compound & system & theory & remark & log10 of the rate constant of the reaction from the adsorbed state in s⁻¹ (400 °C) \\
\hline
amorphous SiO$_2$ with 4.1 OH/nm² & reaction [C2H2N3]* + MoO2Cl2 → Cl* + [C2H2N3]MoO2Cl at a full inhibitor layer of 1,2,4-triazole (bound by triazole + OH* → C2H2N3* + H2O; 3.4 per nm²), less one molecule per cell,, surface cell area 1.45 nm², p = 10 Pa & transition-state theory on ωB97M-V//r²SCAN+rVV10 & not checked against measurements; one patch of a glass that a learned potential made; the slab has a lower form; with estimated vibrations & 3.6 \\